## 1T-CrSe2
Meep, on r2SCAN+rVV10 results
wire-grid polarizer extinction ratio at 365 nm: 22.4 dB
wire-grid polarizer transmittance at 365 nm: 66 %

## triclinic AgFeV2O7 (P-1, no. 2)
Meep, on r2SCAN+U with the gap of HSE06 results
wire-grid polarizer extinction ratio at 365 nm: 2.8 dB
wire-grid polarizer transmittance at 365 nm: 91 %

## hexagonal Y2PdSb2 (P63mc, no. 186)
Meep, on r2SCAN+rVV10 results
wire-grid polarizer extinction ratio at 365 nm: 24.0 dB
wire-grid polarizer transmittance at 365 nm: 66 %

## Heusler Co2HfSn
Meep, on r2SCAN results
wire-grid polarizer extinction ratio at 365 nm: 51.7 dB
wire-grid polarizer transmittance at 365 nm: 59 %

## orthorhombic Mn2FeSn3 (Cmmm, no. 65)
Meep, on r2SCAN results
wire-grid polarizer extinction ratio at 365 nm: 30.7 dB
wire-grid polarizer transmittance at 365 nm: 66 %

## orthorhombic Ti3AsN (Cmcm, no. 63), gap: HSE06, wavelength: 365, period: 100, width: 30, height: 150
an index that was given by hand results
remark: with an index that was given by hand
wire-grid polarizer extinction ratio at 365 nm: 22.1 dB
wire-grid polarizer transmittance at 365 nm: 66 %
film refractive index at 365 nm: 2.52
film extinction coefficient at 365 nm: 1.82

## orthorhombic Co2AlO4 (Imma, no. 74)
Meep, on r2SCAN with the gap of HSE06 results
wire-grid polarizer extinction ratio at 365 nm: 5.2 dB
wire-grid polarizer transmittance at 365 nm: 87 %

## monoclinic LaRuSi2 (P21/m, no. 11)
Meep, on r2SCAN results
wire-grid polarizer extinction ratio at 365 nm: 29.5 dB
wire-grid polarizer transmittance at 365 nm: 65 %

## tetragonal Fe5Al6 (I4/mmm, no. 139)
Meep, on r2SCAN+rVV10 results
wire-grid polarizer extinction ratio at 365 nm: 27.7 dB
wire-grid polarizer transmittance at 365 nm: 65 %

## D03 Fe3Ga (Fm-3m)
Meep, on r2SCAN results
wire-grid polarizer extinction ratio at 365 nm: 27.8 dB
wire-grid polarizer transmittance at 365 nm: 67 %

## CdInSbTe (R3m)
Meep, on r2SCAN+rVV10 with the gap of HSE06 results
wire-grid polarizer extinction ratio at 365 nm: 23.8 dB
wire-grid polarizer transmittance at 365 nm: 68 %

## hexagonal Fe3Ge2 (P-6m2, no. 187)
Meep, on r2SCAN results
wire-grid polarizer extinction ratio at 365 nm: 24.0 dB
wire-grid polarizer transmittance at 365 nm: 65 %

## 9R-BaMnO3 (R-3m, no. 166), gap: G0W0, wavelength: 365, period: 100, width: 30, height: 150
Meep, on r2SCAN with the gap of VASP's G0W0@r2SCAN results
wire-grid polarizer extinction ratio at 365 nm: 1.3 dB
wire-grid polarizer transmittance at 365 nm: 95 %

## rhombohedral Zn3CoFe8O16 (R3m, no. 160), gap: HSE06, wavelength: 365, period: 100, width: 30, height: 150
Meep, on r2SCAN+U with the gap of HSE06 results
wire-grid polarizer extinction ratio at 365 nm: 4.0 dB
wire-grid polarizer transmittance at 365 nm: 88 %

## orthorhombic Tm3Ru2Ge3 (Cmcm, no. 63)
Meep, on r2SCAN results
wire-grid polarizer extinction ratio at 365 nm: 28.2 dB
wire-grid polarizer transmittance at 365 nm: 65 %

## rhombohedral RbGdSe2 (R-3m, no. 166)
Meep, on r2SCAN with the gap of HSE06 results
wire-grid polarizer extinction ratio at 365 nm: 6.0 dB
wire-grid polarizer transmittance at 365 nm: 87 %

## cubic Ag3Bi4O12 (Im-3, no. 204)
Meep, on r2SCAN+rVV10 results
wire-grid polarizer extinction ratio at 365 nm: 7.6 dB
wire-grid polarizer transmittance at 365 nm: 65 %

## LiNb10O18 (P21/c)
Meep, on r2SCAN results
wire-grid polarizer extinction ratio at 365 nm: 11.7 dB
wire-grid polarizer transmittance at 365 nm: 72 %

## tetragonal La2BiTe (I41/amd, no. 141)
Meep, on r2SCAN+rVV10 results
wire-grid polarizer extinction ratio at 365 nm: 21.6 dB
wire-grid polarizer transmittance at 365 nm: 68 %

## CaTa2B6 (Immm)
Meep, on r2SCAN results
wire-grid polarizer extinction ratio at 365 nm: 24.3 dB
wire-grid polarizer transmittance at 365 nm: 66 %

## monoclinic Pt7Cu5 (C2/m, no. 12)
Meep, on r2SCAN+rVV10 results
wire-grid polarizer extinction ratio at 365 nm: 23.8 dB
wire-grid polarizer transmittance at 365 nm: 67 %

## tetragonal MgMnTiO4 (P4322, no. 95)
Meep, on r2SCAN+U with the gap of HSE06 results
wire-grid polarizer extinction ratio at 365 nm: 4.4 dB
wire-grid polarizer transmittance at 365 nm: 85 %

## tetragonal BeCdSn2As4 (I-42m, no. 121)
Meep, on r2SCAN+rVV10 with the gap of HSE06 results
wire-grid polarizer extinction ratio at 365 nm: 23.9 dB
wire-grid polarizer transmittance at 365 nm: 67 %

## Nd7Pt3 (P63mc)
Meep, on r2SCAN results
wire-grid polarizer extinction ratio at 365 nm: 19.9 dB
wire-grid polarizer transmittance at 365 nm: 64 %

## tetragonal Sc5SbTe4 (I4/m, no. 87)
Meep, on r2SCAN+rVV10 results
wire-grid polarizer extinction ratio at 365 nm: 18.1 dB
wire-grid polarizer transmittance at 365 nm: 70 %

## MnIrO4 (I41md), gap: own, wavelength: 365, period: 100, width: 30, height: 150
Meep, on r2SCAN results
wire-grid polarizer extinction ratio at 365 nm: 14.5 dB
wire-grid polarizer transmittance at 365 nm: 71 %

## orthorhombic AgSn2Te3 (Immm, no. 71)
Meep, on r2SCAN results
wire-grid polarizer extinction ratio at 365 nm: 29.3 dB
wire-grid polarizer transmittance at 365 nm: 73 %

## tetragonal ZrCo4B4 (P42/n, no. 86)
Meep, on r2SCAN results
wire-grid polarizer extinction ratio at 365 nm: 26.8 dB
wire-grid polarizer transmittance at 365 nm: 65 %

## tetragonal CaRu2P2 (I4/mmm, no. 139)
Meep, on r2SCAN+rVV10 results
wire-grid polarizer extinction ratio at 365 nm: 22.4 dB
wire-grid polarizer transmittance at 365 nm: 65 %